{"formula": "MgInZrN3", "sg": "No. 12", "xc": "r²SCAN", "atomic volume [Å3/atom]": 12}
{"formula": "Ca3Y2Sb4", "sg": "No. 19", "xc": "r²SCAN", "atomic volume [Å3/atom]": 30}
{"formula": "AgSbTe3", "sg": "No. 160", "xc": "r²SCAN+rVV10", "atomic volume [Å3/atom]": 30}
{"formula": "ZnBeSe2", "sg": "No. 122", "xc": "r²SCAN+rVV10", "atomic volume [Å3/atom]": 20}